Calculated properties

amorphous In-Zn-O with In:Zn = 2:1, O atom (bonded to 3 In and 1 Zn; 2.60 Å from the defect) at an O vacancy (charge +2; the missing O was bonded to 4 In and 1 Zn; nearest metals Zn at 2.3 Å, In at 2.4 Å, In at 2.4 Å, In at 2.5 Å and In at 2.8 Å) | HSE06 on r²SCAN geometries (remark: such values missed their lab check; a learned potential made the glass; includes a lasting rearrangement of the glass) | C_Q(¹⁷O) -1.24 MHz
surface dissociation step C2H4(ad) → 2 CH2(ad) on iridium(100) | r²SCAN+rVV10//rev-vdW-DF2 (remark: not checked against measurements) | reaction energy at infinite separation of the adsorbed species -0.10 eV
individual Sn atom on the (111) surface of Ni | RPBE | nearest-neighbour distance to Ni at the preferred adsorption site 2.57 angstrom | adatom height at the lowest-energy site, relative to the outermost atom of the clean surface 2.12 angstrom | Bader charge in the most favourable adsorption site 0.45 e | Hirshfeld spin moment (absolute value) of the adsorbed atom at its global-minimum adsorption site 0.12 Bohr magnetons | energy in the hcp hollow less that in the fcc hollow 0.006 eV
Ge(OH)F2-GeH3 + F⁻ reaction in water (Ge-Ge cleavage, Ge cluster model), plus 3 explicit H2O, etchant conc. 1 M, proceeding associatively | r²SCAN-D4/SMD//B3LYP-D4 (remark: this method missed its lab check; B3LYP-D4 and ωB97M-V disagree, so the saddle may be misplaced; ωB97M-V's barriers for Ge and SiGe are far above those from measured etch rates) | Gibbs free energy of activation ΔG‡ at 25 °C for the greatest climb from the reactants or any previously reached minimum 127.7 kJ mol⁻¹ | log10(k_Eyring/s⁻¹) per bond at 25 °C with 1 mol/L etchant -9.6
WSi2 (#139), Fe_Si, chemical-potential range limited by precipitation of the pure elements or by vacancies forming spontaneously, without other compounds as competing phases | PBEsol on r²SCAN geometries (remark: not checked against measurements; may not be converged with the cell's size) | Fe impurity formation energy in the W-rich limit, referenced to bulk Fe 1.30 eV | Fe impurity formation energy in the Si-rich limit, referenced to bulk Fe 1.97 eV
α-Ga2O3 (#167), Mn_Ga, charge state +1, 3 unpaired electrons, free-carrier scattering neglected, defect concentration 1 × 10²⁰ cm⁻³ | r²SCAN + T-matrix and Boltzmann transport (remark: this method missed its lab check on dopants that give free carriers; the defect's scattering is probably a little low; leaves out scattering by the defect's spin or reorientation) | mean phonon-defect scattering rate τ⁻¹ at a frequency of 1.5 THz 0.27 ns⁻¹ | mean phonon-defect scattering rate τ⁻¹ at a frequency of 2 THz 1.0 ns⁻¹ | mean phonon-defect scattering rate τ⁻¹ at a frequency of 3 THz 8.2 ns⁻¹ | mean phonon-defect scattering rate τ⁻¹ at a frequency of 4 THz 37 ns⁻¹ | mean phonon-defect scattering rate τ⁻¹ at a frequency of 6 THz 31 ns⁻¹ | mean phonon-defect scattering rate τ⁻¹ at a frequency of 8 THz 54 ns⁻¹
α-quartz SiO2, Tc_Si, charge +1, spin 1, about C2 symmetry, nucleus: O with 1 Si at 1.66 Å and 1 Tc at 1.80 Å, 1.8 Å from the atom with the most spin, mean of 2 alike | DFT-HSE06 | ¹⁷O HFC principal value Aii (lowest in magnitude) 6.38 MHz | ¹⁷O principal hyperfine coupling constant (middle by magnitude) -9.42 MHz | ¹⁷O A-tensor eigenvalue of largest magnitude -15.8 MHz | core-polarisation term of the isotropic ¹⁷O HFCC 8.39 MHz
Ru (#194), substitutional-interstitial Mn-H pair (Mn on the Ru site), cell with 96 lattice sites, defect–defect distance 1.91 Å, 4 bridging host atoms, H 5-fold coordinated to Ru | DFT-r2SCAN (remark: not checked against measurements; the functionals find different magnetic states; this functional magnetizes the host in some of these cells, perhaps spuriously) | pair binding energy (positive when binding is favorable) 0.094 eV
4H-SiC, F_C-Ga_Si pair, most stable geometry for each charge state | DFT-r2SCAN (remark: not checked against measurements) | P_min (q = 0), lowest principal value of the elastic dipole tensor Pij (P > 0 for expansion) -0.9 eV | second-largest principal component of the elastic dipole tensor for charge state 0 (positive if the defect expands the lattice) 10.1 eV | maximum eigenvalue of the elastic dipole tensor Pij for q = 0 (positive = expansive) 26.5 eV
the reaction Rh(acac)3* → Rh(acac)2* + acac* on Rh(111) precovered with 1.3 acac per nm², 1.57 nm² cell, acac: acetylacetonate | RPBE//rev-vdW-DF2 (remark: any barrier to entering the layer is left out; DFT didn't follow the whole path; further bonds break past the saddle) | ETS relative to the gas-phase reactant 4.16 eV
elementary step SiH2Cl2(ads) → SiH2Cl(ads) + Cl(ads) on CO-precovered (5.7 nm⁻²) δ-Ni2Si(100) with Ni termination, indexed in the b < a < c setting, slab cell with a surface area of 1.05 nm² | rev-vdW-DF2 (remark: the barrier may be too high, as the path starts above the reactants' lowest state; the saddle has no imaginary mode on a rigid slab; the layer rearranges into a higher form than its reference, and a lower one may exist; the barrier may be too low, as DFT didn't follow the whole path) | Cl-Si bond length in the transition state (breaking bond) 3.33 angstrom | Q_ads^TS (Bader, net) -0.41 e | ZPE correction to Ea,fwd 0.03 eV
baddeleyite (ZrO2), vanadium-for-zirconium substitution, charge -2, spin 3/2, about C1 symmetry, nucleus: O with 3 Zr at 2.10 to 2.23 Å and 1 V at 2.26 Å, 2.26 Å from the atom with the most spin | PBEsol on HSE06 geometries | ¹⁷O Fermi contact term -1.46 MHz | anisotropic ¹⁷O hyperfine coupling constant b (A∥ = a + 2b) 0.72 MHz | ¹⁷O quadrupolar coupling constant CQ 0.46 MHz | integrated spin magnetization in the atom's Voronoi volume 0.036 electrons
an O vacancy with 2 N in place of 2 O beside it near the interface of amorphous Al2O3 on amorphous InGa3Zn2O8, 0.3 Å into the amorphous InGa3Zn2O8 from interface 1 | DFT-HSE06 (remark: one site in one model; involves a charge at which two N have bonded as N2 or its anion; this method missed its lab check) | isotropic N-14 hyperfine coupling constant of the atom with the largest spin density, charge state +5 14.6 MHz
bare Co(0001), ordered monolayer of the alkyne C20H38 (R-C≡CH → RCC* + ½ H2, R = octadecyl), 4.76 molecules per nm², 1 per cell | rev-vdW-DF2 (remark: this kind of calculation missed its lab check; such tilts were far too large) | off-normal tilt of the molecular chains 33 °
one Cs atom on free-standing pristine monolayer GaSe | rev-vdW-DF2 on r²SCAN+rVV10 geometries (remark: the same calculation in r2SCAN+rVV10 missed its lab check; may not be converged) | transition-state energy relative to the isolated atom, for passage through the sheet 3.03 eV
amorphous In-Ga-O with In:Ga = 1:1, Ga atom (with a share of the trapped electrons; neighbours O at 1.88, 1.93, 2.01 and 2.31 Å; nearest metal Ga at 2.45 Å; 2.81 Å from the defect) at an O vacancy holding one H (charge -1; as H on metal; the missing O was bonded to 2 In and 2 Ga; nearest metals Ga at 2.3 Å, In at 2.3 Å, Ga at 2.5 Å, In at 2.7 Å and Ga at 2.8 Å) | LAK ΔSCF on r²SCAN geometries (remark: not checked against measurements; a learned potential made the glass; it may ionize in a larger cell; metals trap two of the electrons, and in HSE06 such forms are almost never as stable as charge +1; without the cell's charged background, about 0.2 eV higher per unit of positive charge) | Ga 2p BE shift vs. mean Ga BE of the defect-free film -1.24 eV
polar o-phase (Pca21) Hf0.5Zr0.5O2 (111) layer between two grounded Pt (111) contacts, 6 cation planes thick, ordered alloy, fcc Pt strained to fit the film, abrupt single-domain model, polarization counted from cubic fluorite, polarized from bottom to top, with one O vacancy just above cation plane 5 from the bottom (by its place in the cubic fluorite), on a site that is threefold in the bulk, one per 45 Å², neutral cell | r²SCAN+rVV10 (remark: not checked against measurements; an electrode reconstructed; the vacancy moved to another sort of site, and these values are for that one) | distance between the vacant site and its nearest Zr neighbour in the relaxed structure 2.30 angstrom | distance between the vacant site and its nearest Pt neighbour in the relaxed structure 2.47 angstrom | distance between the vacant site and its nearest O neighbour in the relaxed structure 2.11 angstrom | distance between the vacant site and its nearest Hf neighbour in the relaxed structure 2.11 angstrom
adsorbed rhodium cluster of 5 atoms on clean IrO2(110), lowest-energy geometry found, no chemical reaction with the support | DFT-PBEsol (remark: the same calculation in r2SCAN+rVV10 missed its lab check; the thin slab distorts) | energy gain per atom on clustering of isolated adatoms (positive if clustering is favorable) 1.19 eV | energy per metal atom referenced to the bulk phase of the metal 1.20 eV | energy released per atom on forming the adsorbed cluster from free gas-phase atoms (positive if exothermic) 5.47 eV | energy required to break up into separate 3- and 2-atom clusters on the surface 2.27 eV
Ba5Zr4O13 (Ccce) | r²SCAN+rVV10 with PBEsol's Born charges and ε∞ (remark: its symmetry isn't settled) | static relative permittivity (at 0 K) 40.8
monoclinic HfO2, W_i, charge 0, atom: W with 6 O at 2.07 to 2.26 Å and 4 Hf at 2.60 to 2.83 Å, part of the defect | DFT-r2SCAN (remark: the ground state's spin is unsure) | W Bader charge q (ground state) 1.02 e
rhombohedral Bi2Se3, O_Se, 6c site, 3-fold coordinated by bismuth, average site–Bi distance 2.85 Å | r²SCAN+rVV10 | closest oxygen–bismuth distance, charge state 0 2.29 angstrom | displacement of O from the lattice site in charge state 0 0.92 angstrom
w-ZnO:Be with Be at 25% of cation sites, (0001)-oriented film at +1% biaxial strain, single Zn36Be12O48 special quasirandom structure, lowest unconstrained polarization-switching path found for 48 formula units | DFT-r2SCAN (remark: not checked against measurements) | ΔEsw (switching barrier) 51.4 meV per formula unit
Sb-substituted 2H-MoSe2 (P63/mmc, 2.08% of Se replaced, N_Sb = 6.7×10²⁰ cm⁻³), layered bulk crystal, periodic neutral dopants, pristine r2SCAN+rVV10 cell, no SOC | r²SCAN on r²SCAN+rVV10 geometries (remark: not checked against measurements) | number of free holes per dopant atom 1
reduction half-reaction [WOCl(OH)2(H2O)2] + H⁺ + e⁻ ⇌ [WCl(OH)3(H2O)2] in aqueous solution | ωB97M-V/SMD//B3LYP-D4 with 12 explicit outer waters (remark: the method's mean absolute error on like measurements is 0.19 V) | standard potential E° vs. SHE -0.55 V
amorphous indium gallium zinc oxide with an atomic ratio of In:Ga:Zn = 3:2:1, Ga atom (bonded to 5 O; 2.61 Å from the defect) at an O vacancy holding two H (charge +2; as one H on metal and a hydroxyl; the missing O was bonded to 2 In, 1 Ga and 1 Zn; nearest metals Zn at 1.8 Å, Ga at 1.9 Å, In at 2.8 Å, In at 2.8 Å and In at 3.2 Å) | DFT-r2SCAN (remark: such values missed their lab check; a learned potential made the glass) | nuclear quadrupole coupling constant C_Q of ⁷¹Ga 26.2 MHz | asymmetry parameter of the nuclear quadrupole interaction 0.20
ZrSi2 (Cmcm), Co migration by the vacancy mechanism, on Zr's site, paired with a vacancy of Zr, axes c < a < b | PBEsol on r²SCAN geometries (remark: not checked against measurements; activation energies built on it missed their lab check) | energy barrier for migration parallel to [100] 3.81 eV | upper bound on the migration barrier within the (010) plane 3.98 eV | upper bound on the migration barrier for three-dimensional diffusion 5.22 eV | highest saddle-point energy for solute jumps, relative to the most stable solute–vacancy pair 2.70 eV
zircon-type ZrSiO4, Au_i | DD-RSH-CAM (remark: this charge state isn't settled) | closest gold–silicon distance, charge state -2 2.28 angstrom | closest gold–silicon distance, charge state -4 2.38 angstrom | closest gold–silicon distance, charge state -5 2.40 angstrom
otherwise clean AlN(10-10), reaction Ga(CH3)3(g) + NH2* → NH(Ga(CH3)2)* + CH4(g) (exchange with a surface group; the two bonds swap partners) at a surface Al atom, a neighbouring N bears H, 1.23 nm² cell | RPBE//r²SCAN+rVV10 (remark: not checked against measurements; the reference surface relaxed to a lower form; the surface rearranged as it relaxed) | reactant adsorption energy (negative if bound) -0.29 eV
TiN (#225), ordered alloy formed by replacing 1 out of every 8 N atoms with O, neutral Ti8N7O cell of symmetry Fm-3m, in tension along [100], other stresses relaxed | DFT-r2SCAN | transverse strain perpendicular to the loading direction and to [010] at 12.5% tensile strain -2.0 % | transverse strain perpendicular to the loading direction and to [010] at 15% tensile strain -2.4 % | transverse strain perpendicular to the loading direction and to [010] at 17.5% tensile strain -2.8 %
h-BN (#194), C_N-Si_B pair, at the measured lattice, charge 0, atom: C with 2 B at 1.47 Å and 1 Si at 1.64 Å, part of the defect | HSE06 ΔSCF on r²SCAN geometries (remark: such values missed their lab check) | C 1s core-level binding energy shift relative to substitutional C on the N site in charge state -1 1.93 eV
BaTiO3–BaZrO3 perovskite superlattice with (001) orientation, 2 and 2 cation planes in turn, stress-free, space group Pnc2, pseudocubic axes a ≤ b, single domain at 0 K and fixed strain | DFT (LDA) (remark: the same calculation in r2SCAN+rVV10 missed its lab check; the cell is polar, so this may be a frozen ferroelectric's response) | minimum eigenvalue of the total (electronic + ionic) dielectric tensor 29.3 | principal static dielectric constant ε2 (ε1 ≤ ε2 ≤ ε3) 35.8 | largest principal static dielectric constant 55.9
monoclinic (P21/c) ZrO2 with Sc on 3.12% of cation sites and Cl on 1.56% of anion sites, zero external stress, random alloy modelled by one Zr31ScO63Cl SQS | DFT (LDA) (remark: not checked against measurements) | energy relative to the polar orthorhombic Pca2_1 phase -39.6 meV per formula unit